First-principles data

Q: What does r2SCAN meta-GGA give for Al₃O₄ (C2/m)?
A: The calculated density is 2.94 g cm⁻³, the decomposition energy ΔEd (compound minus competing phases) is 83 meV atom⁻¹ and the cohesive energy per atom is 6.23 eV atom⁻¹.

Task: estimate the HSE06 hybrid DFT result for Mo5O14Cl2 (Cm).
Answer: calculated minimum direct band gap 2.82 eV

Q: What does r2SCAN+U give for CuO2 (Pbca)?
A: The calculated density is 5.40 g cm⁻³ and the decomposition energy ΔEd (compound minus competing phases) is 125 meV atom⁻¹.

Q: What does r2SCAN+rVV10 give for Ag₂ZnCoS₃ (Cc)?
A: The total magnetic moment per atom is 0.0 μ_B/atom.

Q: What does r2SCAN meta-GGA give for MgAg₂ (Cmcm) (ISPIN = 1)?
A: The calculated density is 7.54 g cm⁻³, the cohesive energy per atom is 2.63 eV atom⁻¹ and the density of states at the Fermi level is 0.248 per eV per atom.

Task: estimate the r2SCAN+rVV10 result for V₃PdSb₃ (P2₁/c).
Answer: enthalpy of formation -0.3 eV atom⁻¹

Q: What does r2SCAN meta-GGA give for CaPd₅C₃ (P3̄) (remark: the magnetic order is undecided)?
A: The largest atom-resolved magnetic moment is 0.22 Bohr magnetons, the magnetization is 0.03 T, the absolute DOS spin polarization at EF is 12 % and the energy advantage of parallel spin alignment over the best alternative arrangement is 0.0 meV per magnetic atom.

Q: What does PBEsol+DMFT at 600 K with a fixed double counting, paramagnetic give for Pd₅B (P2₁/c)?
A: The gap in the paramagnetic DMFT spectral function is 0.0 eV, the DMFT mass renormalization is 1.05, the Sommerfeld parameter γ per f.u. in dynamical mean-field theory (DMFT) is 4.5 mJ/(mol K²), the maximum root-mean-square z component of the instantaneous local moment in DMFT is 0.76 Bohr magnetons and the max. long-lived local moment mz (DMFT, PM phase) is 0.02 Bohr magnetons.

Task: estimate the r2SCAN+rVV10 result for SrGe₄ (P3̄m1).
Answer: atomic volume 24 A^3/atom

Task: estimate the r2SCAN meta-GGA result for V₂Mn₂C₃ (101̄7) (R3̄m).
Answer: specific surface energy 1.6 J m⁻²

Q: What does r2SCAN meta-GGA give for Li₂Fe₂Ru₂O₉ (010) (Pbcn)?
A: The specific surface energy is 1.2 J m⁻².

Task: estimate the r2SCAN+rVV10 result for YInHfTe₅ (Pm).
Answer: calculated density 6.35 g cm⁻³, cohesive energy per atom 4.22 eV atom⁻¹ and density of states at the Fermi level 0.175 per eV per atom

Q: What does r2SCAN+U give for CuB₂O₄ (Pc)?
A: The bulk modulus is 193 GPa.

Task: estimate the r2SCAN+rVV10 result for V6Si4O13F2 (P-1).
Answer: atomic volume 11 A^3/atom

Task: estimate the r2SCAN meta-GGA result for LaAl₂ (P4₂/mmc).
Answer: bulk modulus 66 GPa
Experiment gives LaAl2 (Fd-3m) a bulk modulus of 69 GPa.

Task: estimate the r2SCAN+rVV10 result for NbRuWTe₆ (Pmn2₁).
Answer: enthalpy of formation -0.3 eV atom⁻¹